DFT results

* ZrTb3S6 (Pnnm): DFT (r2SCAN) formation enthalpy -2.3 eV/atom
* Al2ScB6 (P6/mmm), spin-orbit: if heavy: DFT (r2SCAN) phonon-limited resistivity at room temperature along the most conductive direction (r2SCAN, with any spin-orbit correction) 6.52 micro-ohm cm, ratio of worst-direction to best-direction resistivity in r2SCAN, after any SOC correction 1.19, r2SCAN Ziman electron-phonon resistivity at 77 K, SOC-corrected where applicable 0.21 micro-ohm cm, temperature coefficient of the phonon-limited resistivity at room temperature (r2SCAN, with any spin-orbit correction) 0.562 % per K, electron transport relaxation time τtr at room temperature (Drude model, r2SCAN, incl. any SOC correction) 19.1 fs, ωp (r2SCAN + SOC correction, if any) 5.93 eV
* Ni9In7Ga2 (P-62m): DFT (r2SCAN) intrinsic resistivity at 300 K 9 micro-ohm cm
* Sn2Y4Se5 (Immm), wavelength: 555, thickness: 200: DFT (r2SCAN) b* (yellowness/blueness) -8, C* 8, α_sol (flat surface) 62 %, daylight transmittance at a film thickness of 200 nm 1 %, width of the hyperbolic energy window 0.56 eV, reflectivity difference ΔR between polarisations at λ = 555 nm 12 points
* CoSrN (Cmcm): DFT (r2SCAN) V/N 19 Å^3/atom
* rock-salt LuSe (Fm-3m): DFT (r2SCAN) magnetic moment per atom 0.0 Bohr magnetons per atom
* VTiO3 (R32): r²SCAN+U with independent particles and r²SCAN+U's gap, at long wavelengths long-wavelength birefringence in the independent-particle approximation 0.431, zero-frequency IPA refractive index n(0) 3.52
* Pt2MgBaO6 (P-31m), temperature: 300: Boltzmann equation in the hybrid HSE06 direction-averaged lattice thermal conductivity κ_lat at room temperature from the HSE06 phonon BTE 9.00 W/m-K, smallest eigenvalue of the HSE06 κl tensor at room temperature 2.01 W/m-K, HSE06 anisotropy ratio (max/min) of the lattice thermal conductivity at room temperature 6.2, mean relative phonon linewidth at room temperature (HSE06) 1.2 %, coherence (tunnelling) conductivity normalised to total κL at room temperature (HSE06 + BTE) 2.20 %